Calculated properties

r2SCAN predicts that K3NpF8 (I4/mmm) has a density of 4.13 g/cm³.

r2SCAN gives Mg2Co3Ga4 (Fmmm) (remark: elastically unstable) a density of 6.31 g/cm³.